(101) Sr2Au3Ge5 surface (Ibam, No. 72) / r²SCAN / specific surface energy: 0.6 J/m2
Cu2InGaO4 (P-3m1) / derived from HSE06, and from the study of doping limits (r2SCAN, against HSE06's band edges) / separation of the n-type and p-type Fermi-level pinning energies: 1.56 eV
Cu2B2Se3S (C2) / DD-r2SCANH with spin-orbit coupling / calculated electronic band gap: 2.4 eV
rock-salt MnO (Fm-3m), (110) surface / r2SCAN+U+rVV10 / ionization potential: 4.3 eV